Calculated properties

| compound | symmetry | method | bare Drude plasma energy [eV] | unscreened plasma energy (minimum over polarisation directions) [eV] | lowest plasmon energy ħω_pl [eV] | plasmonic quality factor −ε1/ε2 at 633 nm | αs (opaque sample) [%] | daylight transmittance of a 10 nm film [%] |
|---|---|---|---|---|---|---|---|---|
| V-Mo-Ru compound V3Mo3Ru | P21/m | DFT (r2SCAN) | 5.07 | 4.87 | 10.95 | 0.07 | 34 | 13 |